Formula; Case; Method; Remark; Molecular ΔE_ads (negative for binding) [eV]
bare TiN(100); "(1-ethyl-1,4-cyclohexadiene)(ethylbenzene)ruthenium adsorbed on a full inhibitor layer of butanal (bound by butanal → C4H7O* + ½ H2; 5.6 per nm²), 1.78 nm² cell"; rev-vdW-DF2//r2SCAN+rVV10; "not checked against measurements; its electronic state is in doubt"; -0.55